Formula, Symmetry, System, Functional, Remark, CBM effective mass [mₑ]
Ba2PtSe, R-3m, -, DFT (r2SCAN), -, 0.35
BaCaSnSb2, Cmc21, -, DFT (r2SCAN), -, 0.68
TlVF6, R-3m, -, MGGAC, -, 3.51
HfTiSnS6, R3, -, HSE06+D3(BJ), -, 0.71
InGa3Sb4, Pmm2, -, TASK, -, 0.03
Rb2NaRhI2Br4, C2/m, -, TASK, doubtful, 1.49
Sr2AuP, R-3m, -, hybrid DFT (HSE06), -, 0.28
Ca3Te2Se, Immm, -, DFT (r2SCAN), doubtful, 0.38
RbSnInCl6, P312, -, DFT (PBEsol), -, 1.13
ordered Mg0.2Zn0.8Te0.8Se0.2, I-4, -, DFT (PBEsol), -, 0.10
ordered Mg0.2Zn0.8S, R3m, -, hybrid DFT (HSE06), -, 0.21
AlSc3O6, R3, -, DFT (r2SCAN), doubtful, 2.39
ordered Al0.5In0.5As0.25Sb0.75, C2, -, EV93, -, 0.07
Cs4BeAs2, R-3m, -, BEEF-vdW, -, 0.30
Sr3Lu4O9, R32, -, DFT (r2SCAN), -, 0.47
Li2SrS2, P-3m1, -, WC, -, 0.62
ScIn2GaO6, P-6m2, -, DFT (PBEsol), -, 0.24
Al3AsSb2, Pmm2, -, mBJ, -, 0.23
aluminium orthovanadate (AlVO4), Cmcm, -, DFT (r2SCAN), doubtful, 2.40
aurous bromide (AuBr), I41/amd, on the lattice of AuCl, DFT (PBEsol), -, 0.10
ScGaF6, Fm-3m, -, DFT (PBEsol), -, 0.76
CaAsO2Cl, P21/m, -, DFT (LDA), -, 0.73
Zr2Ir2BiSb, P-4m2, -, LDA (VWN), -, 0.16
ordered Cs0.5Rb0.5LiZnO2, C222, -, DFT (PBEsol), -, 0.32
RbTaSI2Cl2, C2, -, DFT (PBEsol), doubtful, 1.77
Ca4ZnCuO6, C2/m, -, DFT (PBEsol), doubtful, 1.75
ordered Cs0.5Na0.5MgAs, P4mm, -, DFT (r2SCAN), -, 0.18
Mg2ZnCdSe4, Cm, -, hybrid DFT (HSE06), -, 0.17
Cs2K2ZnBi2, R-3m, -, SOGGA, -, 0.20
Po3Se2S4, P1, -, optB86b-vdW, doubtful, 0.27
aluminum orthoniobate (AlNbO4), F-43m, -, SCAN, -, 2.48
Rb2SCl6, Fm-3m, -, mTASK, -, 0.81